The reaction S-S + H2O → S-OH + H-S of one molecule with one S-S bond in amorphous GeS2 (at one 2.06 Å bond picked for a low transition state, with the attacked S bonded to 1 S and 1 Ge, and the leaving S to 1 S and 1 Ge at an angle of 100° to the bond, in the product) was studied in r2SCAN+rVV10 (remark: a learned potential made the glass), where its net charge on the attacked S by Bader partitioning equals 0.24 e, its QTAIM charge of the leaving S atom equals -0.33 e, its Bader charge on the O atom of the molecule equals -1.16 e and its Bader charge of the transferred hydrogen equals 0.02 e.